DFT-r2SCAN predicts that the (112) facet of Br$_{4}$SeTl$_{2}$ [I4/mmm, no. 139] has a surface energy γ of 0.10 J/m².
r²SCAN+rVV10 predicts that the (101) surface of NaZnSb2 [Pmmn] has a surface energy γ of 0.50 J/m².
DFT-r2SCAN gives the (11-22) surface of ErFe4B [P6/mmm] a surface energy γ of 2.25 J/m².
DFT-r2SCAN predicts that the (103) facet of AgInTe$_{4}$Zn$_{2}$ [I-4, no. 82] has a surface energy γ of 0.37 J/m².
DFT-r2SCAN predicts that the (101) facet of Ba$_{11}$Bi$_{14}$Mg$_{8}$ [C2/m, no. 12] has a surface energy γ of 0.51 J/m².
r²SCAN+rVV10 gives the (111) surface of AgCu2SbTe4 [I-42m] a surface energy γ of 0.43 J/m².
DFT-r2SCAN predicts that the (20-1) facet of Ag$_{3}$LiMg [P2$_{1}$/m, no. 11] has a surface energy γ of 0.86 J/m².
DFT-r2SCAN gives the (11-26) facet of paraelectric LiNbO$_{3}$ (remark: perhaps lowered by a distortion) a surface energy γ of 1.06 J/m².
DFT-r2SCAN gives the (001) facet of orthorhombic MgN$_{2}$Sn (remark: may be polar) a surface energy γ of 2.20 J/m².
DFT-r2SCAN gives the (021) surface of Zr8O3N [P2/m] a surface energy γ of 1.90 J/m².
r²SCAN+rVV10 gives the (110) facet of γ-H$_{2}$Mg [Pbcn, no. 60] a surface energy γ of 0.75 J/m².
DFT-PBEsol predicts that the (100) facet of CaIrMg$_{4}$ [Pmma, no. 51] has a surface energy γ of 0.84 J/m².
DFT-r2SCAN gives the (312) facet of Hf$_{2}$Pd [I4/mcm, no. 140] a surface energy γ of 1.91 J/m².
r²SCAN+rVV10 gives the (213) facet of Cu$_{4}$Te$_{4}$Ti [I-42m, no. 121] (remark: may be polar) a surface energy γ of 0.64 J/m².
r²SCAN+rVV10 gives the (010) facet of Ga$_{2}$InSb$_{3}$ [Cc, no. 9] a surface energy γ of 0.63 J/m².
DFT-r2SCAN gives the (013) surface of Sc7Al3 [Immm] a surface energy γ of 1.44 J/m².